Calculations on PbSO₃ (P2₁/m) (+1.5% biaxial strain in the (010) plane) with DFT (PBEsol) yield a longest distance from O to its first shell of neighbours of 1.548 Å and a strain normal to the (010) plane of -1.052 %.